Computed values

Task: estimate the HSE06 on r²SCAN geometries result for an In atom (with a share of the trapped electrons; neighbours O at 2.13, 2.14 and 2.15 Å; nearest metal Ga at 2.64 Å; 2.62 Å from the defect) at interstitial H (charge -1; as a hydroxyl; nearest metals Zn at 2.5 Å, Ga at 2.5 Å, In at 2.6 Å, In at 2.7 Å and Zn at 3.0 Å) in low-density non-crystalline InGaZnO4 (mass density 5.24 g/cm³) (remark: such values missed their lab check, which had only other elements; a learned potential made the glass; metals trap two of the electrons, and in HSE06 such forms are almost never as stable as charge +1; includes a lasting rearrangement of the glass; the sign means little, as η is near 1).
Answer: quadrupole coupling C_Q of ¹¹⁵In 272 MHz and field-gradient asymmetry η 0.95

Task: estimate the LAK on r²SCAN geometries result for an In atom (bonded to 6 O; 4.00 Å from the defect) at interstitial H (charge -1; as H on metal; nearest metals Ga at 1.6 Å, In at 2.7 Å, Zn at 2.8 Å, In at 3.1 Å and Ga at 3.5 Å) in amorphous In-Ga-Zn oxide (In:Ga:Zn = 2:2:1) (remark: such values missed their lab check, which had only other elements; a learned potential made the glass; usually not the lowest form at this charge; includes a lasting rearrangement of the glass).
Answer: quadrupole coupling C_Q of ¹¹⁵In 239 MHz

Task: estimate the LAK on r²SCAN geometries result for an In atom (bonded to 5 O; to 6 O without the defect; 2.22 Å from the defect) at an O vacancy (charge +2; the missing O was bonded to 2 In and 1 Zn; nearest metals In at 2.2 Å, In at 2.5 Å, Zn at 2.7 Å, Ga at 3.4 Å and Ga at 3.5 Å) in amorphous InGaZnO_x (In/Ga/Zn molar ratio 1/3/2) (remark: such values missed their lab check, which had only other elements; a learned potential made the glass; includes a lasting rearrangement of the glass).
Answer: quadrupole coupling C_Q of ¹¹⁵In 201 MHz

Task: estimate the HSE06 on r²SCAN geometries result for an In atom (bonded to 6 O; 2.71 Å from the defect) at interstitial H (charge -1; as a hydroxyl; nearest metals In at 2.6 Å, In at 2.7 Å, In at 2.7 Å, In at 2.8 Å and In at 2.9 Å) in In2O3 (amorphous) (remark: such values missed their lab check, which had only other elements; a learned potential made the glass; it may ionize in a larger cell; metals trap two of the electrons, and in HSE06 such forms are almost never as stable as charge +1).
Answer: quadrupole coupling C_Q of ¹¹⁵In 262 MHz

Task: estimate the LAK on r²SCAN geometries result for an In atom (bonded to 6 O; 3.32 Å from the defect) at interstitial H (charge -1; as H on metal; nearest metals In at 1.8 Å, In at 2.1 Å, Zn at 2.6 Å, Ga at 3.1 Å and In at 3.2 Å) in amorphous InGaZnO_x (In/Ga/Zn molar ratio 3/1/2) (remark: such values missed their lab check, which had only other elements; a learned potential made the glass; usually not the lowest form at this charge).
Answer: quadrupole coupling C_Q of ¹¹⁵In 194 MHz

Q: What does HSE06 on r²SCAN geometries give for an In atom (bonded to 5 O; 2.70 Å from the defect) at interstitial H (charge +1; as a hydroxyl; nearest metals In at 2.4 Å, Ga at 2.6 Å, In at 2.7 Å, In at 2.9 Å and Ga at 3.2 Å) in a-In-Ga-O (cation ratio In:Ga = 3:1) (remark: such values missed their lab check, which had only other elements; a learned potential made the glass)?
A: The quadrupole coupling C_Q of ¹¹⁵In is -375 MHz.

Q: What does HSE06 on r²SCAN geometries give for an In atom (bonded to 6 O; 2.71 Å from the defect) at an O vacancy (charge 0; the missing O was bonded to 4 In; nearest metals In at 1.7 Å, In at 1.9 Å, In at 2.4 Å, In at 2.7 Å and In at 3.5 Å) in amorphous InGaZnO_x (In/Ga/Zn molar ratio 4/1/1) (remark: such values missed their lab check, which had only other elements; a learned potential made the glass)?
A: The quadrupole coupling C_Q of ¹¹⁵In is 244 MHz.

Q: What does r²SCAN give for an In atom (with a share of the trapped electrons; neighbours O at 2.16, 2.20, 2.25, 2.27 and 2.28 Å; nearest metal Ga at 2.98 Å; 1.94 Å from the defect) at an O vacancy (charge 0; the missing O was bonded to 2 In and 2 Zn; nearest metals Zn at 1.6 Å, Zn at 1.7 Å, In at 1.9 Å, In at 2.6 Å and Ga at 3.4 Å) in amorphous In-Ga-Zn oxide (In:Ga:Zn = 2:1:2) (remark: such values missed their lab check, which had only other elements; a learned potential made the glass)?
A: The quadrupole coupling C_Q of ¹¹⁵In is -148 MHz and the field-gradient asymmetry η is 0.26.

Task: estimate the LAK on r²SCAN geometries result for an In atom (bonded to 5 O; to 6 O without the defect; 2.39 Å from the defect) at an O vacancy (charge 0; the missing O was bonded to 3 In and 1 Ga; nearest metals Ga at 1.6 Å, In at 1.8 Å, In at 2.4 Å, In at 2.7 Å and In at 3.4 Å) in amorphous InGaZnO_x (In/Ga/Zn molar ratio 3/1/1) (remark: such values missed their lab check, which had only other elements; a learned potential made the glass).
Answer: quadrupole coupling C_Q of ¹¹⁵In -129 MHz

Task: estimate the LAK on r²SCAN geometries result for an In atom (bonded to 5 O; 3.56 Å from the defect) at an O vacancy holding two H (charge 0; as two H on metals; the missing O was bonded to 2 In, 1 Ga and 1 Zn; nearest metals Ga at 2.2 Å, Zn at 2.2 Å, In at 2.2 Å, In at 2.3 Å and In at 3.6 Å) in amorphous InGaZnO_x (In/Ga/Zn molar ratio 10/1/1) (remark: such values missed their lab check, which had only other elements; a learned potential made the glass).
Answer: quadrupole coupling C_Q of ¹¹⁵In -121 MHz

Q: What does LAK on r²SCAN geometries give for an In atom (bonded to 5 O; 3.84 Å from the defect) at an O vacancy (charge 0; the missing O was bonded to 1 In and 2 Ga; nearest metals Ga at 1.4 Å, Ga at 2.0 Å, In at 2.1 Å, Ga at 3.4 Å and Ga at 3.4 Å) in a-In-Ga-O (cation ratio In:Ga = 1:2) (remark: such values missed their lab check, which had only other elements; a learned potential made the glass)?
A: The quadrupole coupling C_Q of ¹¹⁵In is -304 MHz.

Q: What does r²SCAN give for an In atom (bonded to 6 O; 3.12 Å from the defect) at interstitial H (charge +1; as a hydroxyl; nearest metals In at 2.3 Å, Zn at 2.5 Å, In at 2.6 Å, Zn at 3.0 Å and In at 3.1 Å) in amorphous InGaZnO_x (In/Ga/Zn molar ratio 2/1/3) (remark: such values missed their lab check, which had only other elements; a learned potential made the glass)?
A: The quadrupole coupling C_Q of ¹¹⁵In is -188 MHz and the field-gradient asymmetry η is 0.55.

Q: What does LAK on r²SCAN geometries give for an In atom (bonded to 5 O and 1 H; to 6 O without the defect; 1.95 Å from the defect) at an O vacancy holding two H (charge +2; as one H on metal and a hydroxyl; the missing O was bonded to 4 In and 1 Zn; nearest metals Zn at 2.0 Å, In at 2.3 Å, In at 2.6 Å, In at 2.7 Å and In at 2.8 Å) in a-In-Zn-O (cation ratio In:Zn = 5:1) (remark: such values missed their lab check, which had only other elements; a learned potential made the glass)?
A: The quadrupole coupling C_Q of ¹¹⁵In is -104 MHz.

Q: What does HSE06 on r²SCAN geometries give for an In atom (bonded to 6 O; 3.78 Å from the defect) at interstitial H (charge -1; as a hydroxyl; nearest metals Ga at 2.3 Å, In at 2.4 Å, Ga at 2.6 Å, Zn at 2.6 Å and In at 2.6 Å) in amorphous In-Ga-Zn oxide (In:Ga:Zn = 1:2:1) (remark: such values missed their lab check, which had only other elements; a learned potential made the glass; metals trap two of the electrons, and in HSE06 such forms are almost never as stable as charge +1; includes a lasting rearrangement of the glass)?
A: The quadrupole coupling C_Q of ¹¹⁵In is 264 MHz.

Task: estimate the LAK on r²SCAN geometries result for an In atom (bonded to 6 O at 2.09 to 2.47 Å) in a-In-Ga-O (cation ratio In:Ga = 2:1) (pristine, quenched model 1) (remark: such values missed their lab check, which had only other elements; a learned potential made the glass).
Answer: quadrupole coupling C_Q of ¹¹⁵In -241 MHz

Task: estimate the LAK on r²SCAN geometries result for an In atom (bonded to 6 O; to 5 O without the defect; 3.51 Å from the defect) at interstitial H (charge -1; as H on metal; nearest metals In at 1.9 Å, In at 2.0 Å, In at 2.2 Å, Zn at 2.9 Å and In at 3.5 Å) in amorphous InGaZnO_x (In/Ga/Zn molar ratio 5/1/6) (remark: such values missed their lab check, which had only other elements; a learned potential made the glass; usually not the lowest form at this charge; includes a lasting rearrangement of the glass; the sign means little, as η is near 1).
Answer: quadrupole coupling C_Q of ¹¹⁵In 112 MHz

Q: What does LAK on r²SCAN geometries give for an In atom (bonded to 6 O; 3.85 Å from the defect) at an O vacancy holding two H (charge 0; as two H on metals; the missing O was bonded to 1 In and 2 Ga; nearest metals Ga at 1.9 Å, Ga at 2.0 Å, In at 2.2 Å, In at 3.2 Å and Ga at 3.2 Å) in a-In-Ga-O (cation ratio In:Ga = 1:1) (remark: such values missed their lab check, which had only other elements; a learned potential made the glass)?
A: The quadrupole coupling C_Q of ¹¹⁵In is 124 MHz.

Q: What does r²SCAN give for an In atom (neighbours O at 2.04, 2.04, 2.18, 2.18 and 2.29 Å; nearest metal Zn at 2.92 Å; 2.57 Å from the defect) at interstitial H (charge +1; as a hydroxyl; nearest metals In at 2.6 Å, Ga at 2.6 Å, In at 2.7 Å, Ga at 2.8 Å and In at 2.8 Å) in amorphous InGaZnO_x (In/Ga/Zn molar ratio 2/1/1) (remark: such values missed their lab check, which had only other elements; a learned potential made the glass)?
A: The quadrupole coupling C_Q of ¹¹⁵In is -291 MHz and the field-gradient asymmetry η is 0.62.

Task: estimate the LAK on r²SCAN geometries result for an In atom (bonded to 5 O at 2.03 to 2.24 Å) in a-In-Zn-O (cation ratio In:Zn = 1:3) (pristine, quenched model 3) (remark: such values missed their lab check, which had only other elements; a learned potential made the glass).
Answer: quadrupole coupling C_Q of ¹¹⁵In 113 MHz